Computed values

Ba4Si5Ge3 (C2) / LDA (remark: doubtful: it includes the strain energy of another functional's geometry) / formation energy referenced to the I41/amd phases of BaGe2 and BaSi2: 7.196 meV per atom